Q: What does PET-MAD-S 1.6 (machine-learned potential) give for ordered TaW0.5Mo2.5 (I4/mmm, no. 139) (remark: without LO-TO splitting)?
A: The highest-frequency Γ mode without LO–TO splitting is 242 1/cm.

Q: What does DFT (PBEsol) give for Ge1 N1 Nb3 (Cmcm, no. 63)?
A: The calculated density is 8.552 g/cm^3, the nearest-neighbor distance averaged over all atoms is 2.251 angstrom, the a-axis lattice constant is 3.307 angstrom, the unit-cell parameter b is 10.45 angstrom, the unit cell dimension c is 8.211 angstrom and the average nearest-neighbor distance at the 2-coordinate Nb site is 2.167 angstrom.

Task: estimate the DFT-LDA result for Ag3 Hf1 Na1 Te4 (P-43m, no. 215) (+1.6% [001] uniaxial strain).
Answer: hole effective mass (harmonic mean over directions) 0.526 mₑ

Q: What does DFT (PBEsol) give for Cu1 Mo1 Pd2 (I4/mmm, no. 139)?
A: The DOS near E_F (about ±0.2 eV) is 0.785 states/eV per atom and the average electron speed at the Fermi level is 2.986 10⁵ m/s.

Task: estimate the DFT (PBEsol) result for Sc2CoCrO6 (R-3).
Answer: calculated energy band gap 0.68 eV

Task: estimate the DFT (PBEsol) result for Be1 Sn1 Te4 Tl2 (Fmm2, no. 42).
Answer: average volume per atom 29.1 Å^3/atom

Q: What does WC give for Rb3CrTe4 (I-43m) (-1.5% biaxial strain in the (001) plane, other dimensions held)?
A: The DOS near E_F (about ±0.2 eV) is 0.559 states/eV per atom, the spin polarization near E_F is 98.44 % and the largest on-site spin moment is 1.881 μ_B.

Task: estimate the M06-HF result for Al4 In1 P4 Sb1 (R3m, no. 160).
Answer: calculated energy band gap 4.88 eV

Q: What does HSE06+D3 give for Au2 N4 Se1 Te1 (P-1, no. 2) (ordering with P-1 symmetry, 67% of pairs unlike)?
A: The E − E(P1 ordering) is -3.114 meV atom⁻¹.

Task: estimate the DFT (PBEsol) result for rhombohedral CoLa2MnO6.
Answer: enthalpy of formation -2.54 eV atom⁻¹

Task: estimate the BLYP result for Pt3Ni3Ge4 (Cm).
Answer: calculated energy band gap 0.00 eV

Q: What does BEEF-vdW give for RuW3Ni2Co2Al8 (Fmmm)?
A: The calculated energy band gap is 0.00 eV.

Task: estimate the r2SCAN+D3(BJ) result for Ba1 O6 Ru1 Sr1 Ti1 (F-43m, no. 216) (+4.5% [111] uniaxial strain).
Answer: calculated energy band gap 0.00 eV

Q: What does MACE-MPA-0+D3(BJ) (machine-learned potential) give for Cr1 Cs4 S4 (I-42m, no. 121) (remark: without LO-TO splitting)?
A: The highest-frequency Γ mode without LO–TO splitting is 406 1/cm.

Q: What does r2SCAN meta-GGA give for Al5 Fe1 (P-62m, no. 189)?
A: The calculated energy band gap is 0.00 eV.

Q: What does r2SCAN meta-GGA give for Al2 Mn3 Pd1 Zr2 (P3m1, no. 156) (+1.6% biaxial strain in (10-10), no Poisson relaxation)?
A: The total magnetic moment per atom is 1.26 Bohr magnetons per atom.